Computed values

2H-MoS2 (space group P63/mmc) with Sn replacing 4.17% of the Mo atoms (7.7×10²⁰ cm⁻³) (bulk vdW solid, neutral dopant array, undoped-host lattice parameters from r2SCAN+rVV10, site point group mm2, SOC off) was studied in LAK on r2SCAN+rVV10 geometries (remark: not checked against measurements; another form is close in energy, and other methods may prefer it), where its shift on doping of the fourth-lowest level into which the conduction band edge splits (majority spin) equals -0.001 eV, its spectral weight of the fourth-lowest level into which the conduction band edge splits (majority spin) equals 15 %, its shift on doping of the fifth-lowest level into which the conduction band edge splits (majority spin) equals 0.121 eV and its spectral weight of the fifth-lowest level into which the conduction band edge splits (majority spin) equals 22 %.